Simulation summary

Formula  Space group  Method  DOS near E_F (about ±0.4 eV) [states/eV per atom]
Hf2 Sb3 Zr3  P63/mcm  r2SCAN+SOC  0.777